Computed values

Within LDA, a neutral Hf antisite on the Si site in HfSnSi₂O₈ (Cmmm) (supercell of 24 atoms) is found to have a theoretical largest gap near EF of 3.200 eV and a theoretical highest occupied to lowest unoccupied eigenvalue gap of 3.200 eV. A Sb dopant on a Mg site (site 3 of 3) in ordered MgS₀.₂₅Te₀.₇₅ (Pmn2₁) (1/16 substitution) was studied in HSE06, where its theoretical largest gap near EF equals 1.198 eV, its theoretical highest occupied to lowest unoccupied eigenvalue gap equals 1.198 eV, its total magnetization of the cell equals 1 Bohr magnetons and its largest on-site spin moment equals 0.406 Bohr magnetons. A neutral vacancy on the Se sublattice (site 2 of 2) in BeZnSe₂ (beryllium zinc selenide) (Pmc2₁) (supercell of 32 atoms) was studied in HSE06, where its theoretical largest gap near EF equals 2.794 eV and its theoretical highest occupied to lowest unoccupied eigenvalue gap equals 2.794 eV. Within r2SCAN, Ir substituting for Cu in CuBC4N4 (P-43m) (1 in 4) is found to have a theoretical largest gap near EF of 2.893 eV and a theoretical highest occupied to lowest unoccupied eigenvalue gap of 2.893 eV. A Se dopant on a vanadium site in magnesium metavanadate (C2/m) (1/6 substitution) was studied in HSE06, where its theoretical largest gap near EF equals 1.564 eV, its theoretical highest occupied to lowest unoccupied eigenvalue gap equals 1.467 eV, its total magnetization of the cell equals 1 Bohr magnetons and its largest on-site spin moment equals 0.206 Bohr magnetons. A neutral Li interstitial in HfZr2TiO8 (P-42m) (24-atom cell) was studied in LDA, where its theoretical largest gap near EF equals 3.235 eV and its theoretical highest occupied to lowest unoccupied eigenvalue gap equals 0.000 eV. A neutral Mg antisite on the Cd site (site 3 of 5) in MgCd₅S₂Te₄ (P1) (supercell of 24 atoms) was studied in PBEsol, where its theoretical largest gap near EF equals 0.462 eV and its theoretical highest occupied to lowest unoccupied eigenvalue gap equals 0.462 eV. Within r2SCAN, Pt substituting for Si in cubic CaSiO3 perovskite (Pm-3m) (1 in 8) is found to have a theoretical largest gap near EF of 2.876 eV and a theoretical highest occupied to lowest unoccupied eigenvalue gap of 2.876 eV. SiO2 (C2/c) was studied in DD-r2SCANH, where its theoretical largest gap near EF equals 10.48 eV and its theoretical highest occupied to lowest unoccupied eigenvalue gap equals 10.48 eV. In experiments on SiO2 (amorphous, fused silica), the band gap is 9.0 eV (298 K). A Se dopant on a S site (site 3 of 4) in Cd₅HgS₄Te₂ (P1) (1/16 substitution) was studied in LC-ωPBE, where its theoretical largest gap near EF equals 5.627 eV and its theoretical highest occupied to lowest unoccupied eigenvalue gap equals 5.627 eV. Within HSE06, a Ba dopant on a Cs site in Cs₂Li₂HfSe₄ (cesium lithium hafnium selenide) (C222) (1/8 substitution) is found to have a theoretical largest gap near EF of 2.768 eV, a theoretical highest occupied to lowest unoccupied eigenvalue gap of 0.428 eV, a total magnetization of the cell of 1 Bohr magnetons and a largest on-site spin moment of 0.180 Bohr magnetons. A neutral vacancy on the Ge sublattice (3-fold site) in a sheet of Ge₂O₃ (supercell of 30 atoms) was studied in GAM, where its theoretical largest gap near EF equals 2.539 eV and its theoretical highest occupied to lowest unoccupied eigenvalue gap equals 2.539 eV. Al₃B₂P₃As₂ (R3m) was studied in HSE12s (remark: doubtful: the step to a band edge, which was taken from another method's bands, may not hold here), where its theoretical largest gap near EF equals 1.374 eV and its theoretical highest occupied to lowest unoccupied eigenvalue gap equals 1.374 eV. Se substituting for S (site 1 of 5) in NaPS3 (P21/m) (1 in 24) was studied in HSE06, where its theoretical largest gap near EF equals 3.136 eV and its theoretical highest occupied to lowest unoccupied eigenvalue gap equals 3.136 eV. A Zn dopant on an In site in indium orthoniobate (Pnc2) (1/4 substitution) was studied in HSE06, where its theoretical largest gap near EF equals 3.864 eV, its theoretical highest occupied to lowest unoccupied eigenvalue gap equals 0.356 eV, its total magnetization of the cell equals 1 Bohr magnetons and its largest on-site spin moment equals 0.198 Bohr magnetons. Within HSE06, a Ge dopant on an Al site in La₂ScAlO₆ (lanthanum scandium aluminum oxide) (P2₁/c) (1/4 substitution) is found to have a theoretical largest gap near EF of 5.280 eV and a theoretical highest occupied to lowest unoccupied eigenvalue gap of 0.000 eV.